Task: estimate the DFT-PBE result for Cu at the Pd position (Cu_Pd) in C4Cs4PdPt [P-3m1] (substitution level 1/4).
Answer: lattice constant a 5.771 Å, lattice constant c 10.47 Å, mean distance from the doped site to its 2 nearest neighbours 1.917 Å and change in volume per atom -0.095 %

Task: estimate the MACE-MPA-0 (machine-learned potential) result for a neutral O interstitial defect (O_i) in GeSi11 [Pmm2] (Si-rich environment, 24 atoms per supercell).
Answer: formation energy -2.62 eV

Task: estimate the DFT-PBE result for AlCu2GaO4 [P-3m1].
Answer: lattice constant a 2.951 Å and lattice constant c 11.50 Å

Task: estimate the HSE06@PBE result for a (010) thin film of HZO (roughly 10 angstroms thick, using the ordered phase's crystallographic axes).
Answer: calculated smallest direct gap 5.299 eV

Task: estimate the DFT (r2SCAN) result for Ga at the Si position (Ga_Si) in C2SiZr [R3m] (substitution level 1/7).
Answer: lattice constant a 3.335 Å, lattice constant c 16.84 Å, mean distance from the doped site to its 4 nearest neighbours 2.152 Å and change in volume per atom 1.229 %

Task: estimate the DFT-PBEsol result for Bi3SbSe2Te4 [Cm].
Answer: formation energy -0.24 eV per atom

Task: estimate the PET-OMat-S (machine-learned potential) result for GaIn5Pt3 (100) [I-4m2] (slab thickness = 6.8 Å).
Answer: surface energy 0.70 J/m²

Q: What does DFT-PBE give for Ni2ScSi2 (100) [I4/mmm] (slab thickness = 7.6 Å)?
A: The density of states within about 0.2 eV of the Fermi level is 0.715 states/eV per atom.

Task: estimate the DFT (r2SCAN) result for chalcopyrite silver indium selenide (110) (slab thickness = 6.4 Å).
Answer: mean distance to the nearest neighbour 2.557 Å, distance between the film's outermost nuclei 5.041 Å and shortest distance between two atoms 2.506 Å

Task: estimate the PET-OMat-S (machine-learned potential) result for a neutral missing N atom (v_N) (next to 2 Ti and 4 Zr) in N3Ti2Zr [I4/mmm] (relative to the pure elements, supercell of 30 atoms).
Answer: formation energy 3.10 eV

Q: What does DFT-PBEsol give for AlAs2Ga4InP4 [Cm]?
A: The hole mass (harmonic mean over directions) is 0.190 m_e, the shear modulus (Hill average) is 44.27 GPa, the Young's modulus (Hill average) is 111.3 GPa, the highest zone-centre vibration of the computed cell is 406.8 cm⁻¹ and the energy of mixing from InGa2P2As and AlGa2P2As in the Imm2 structure is 3.016 meV/atom.

Q: What does DFT-PBE give for an isolated sheet of lead(II) bromide [Cmce] (layer count 1)?
A: The ionization potential is 7.00 eV.

Task: estimate the DFT-PBE result for C6Si5Sn [Cm].
Answer: calculated widest gap near the Fermi level 2.040 eV and calculated gap between filled and empty levels 2.040 eV

Task: estimate the PET-OMat-S (machine-learned potential) result for B2NbTa2 [P4/mbm].
Answer: elastic Debye temperature 504.3 K

Task: estimate the DFT-PBEsol result for a (010) thin film of BFeNi (thickness ≈ 8 Å, indexed as {100} in the underlying tetragonal cell).
Answer: work function 4.05 eV

Q: What does revTPSS give for CaCl2-type CaBr2 [Pnnm]?
A: The calculated band gap is 4.89 eV.